reaction Ir(CH2CHCHCH2)Cp(g) + 1/4 N2H4(g) → Ir(s) + CpH(g) + CH2CHCHCH2(g) + 1/4 N2(g) by r2SCAN+rVV10//rev-vdW-DF2 (remark: this method missed its lab check, putting depositions too far uphill) -> electronic contribution to the reaction energy -0.56 eV, reaction free energy at 200 °C with each gas at 1 bar -1.52 eV, reaction free energy at 300 °C with each gas at 1 bar -1.71 eV, reaction free energy at 400 °C with each gas at 1 bar -1.89 eV
3C-SiC (F-43m) with As on 3.12% of the C sites (1.5×10²¹ cm⁻³), periodic array of neutral dopants, at the undoped r2SCAN lattice, no spin-orbit coupling by LAK on r2SCAN geometries (remark: not checked against measurements) -> shift of the valence band maximum on doping, referenced to the host atomic cores 0.061 eV, spectral weight retained by the valence band edge 91 %, arsenic character of the valence band edge 7.4 %, host-core-aligned shift of the conduction band minimum (CBM) with doping -0.155 eV, CBM spectral weight 99 %, CBM weight on As 2.4 %
gas-phase reaction PH2(OH) → PH + H2O by CCSD(T)//PBE0-D3(BJ) (remark: not checked against measurements) -> enthalpy change of the reaction at 298 K 191.8 kJ/mol
pseudomorphic Au on bare MgO(100) by DFT (PBEsol) (remark: the same calculation in r2SCAN+rVV10 missed its lab check on wetting) -> formation energy per atom of monolayer 1 relative to the unstrained bulk metal (negative = wetting) 1.12 eV, ΔE per atom for adding monolayer 2 from unstrained bulk metal -0.06 eV, ΔE per atom for adding monolayer 3 from unstrained bulk metal -0.03 eV, Δγ for the first monolayer, bulk-metal reference 2.04 J/m2, first-layer binding energy per atom with respect to isolated gas-phase atoms (positive if bound) 2.61 eV
NH2/NH-terminated β-Si3N4(0001) (6.0/6.0 per nm²) after swapping 2.0 NH2 per nm² for Cl, reaction NH2(surface) + 1/2 Cl2(g) → Cl(surface) + 1/2 N2(g) + H2(g), 1.50 nm² supercell by RPBE//r2SCAN+rVV10 (remark: not checked against measurements) -> mean ΔE_rxn from zero up to this coverage -0.61 eV
O interstitial in an O-enriched TiN(001)/a-ZrO2/TiN(001) stack (+5.2 O/nm²), N = 8.6×10¹³ cm⁻², 1.9 Å from the electrode's outermost plane at interface 1 by LAK (remark: one site in one model) -> electrons donated by the defect to the electrode (Bader) -0.94, Bader charge on O -1.24 e
chlorine-covered α-cristobalite SiO2(101) at 4.9 Cl atoms/nm², etch step (*O)3SiCl + HF(g) + NH3(g) → (*O)3SiF + HCl(g) + NH3(g) (HF replacing Cl, with NH3 as the proton's relay), cell area 1.63 nm² by rev-vdW-DF2//r2SCAN+rVV10 (remark: not checked against measurements) -> energy of co-adsorption of both molecules prior to reaction (exothermic negative) -0.95 eV, energy of the separated products relative to the separated reactants -0.48 eV
amorphous In-Ga-O with In:Ga = 1:1, In atom (bonded to 6 O at 2.17 to 2.24 Å), quenched sample no. 3, free of defects by r2SCAN with semicore states (remark: such values missed their lab check, which had only other elements; a learned potential made the glass; the sign means little, as η is near 1) -> ¹¹⁵In quadrupolar coupling constant C_Q -164 MHz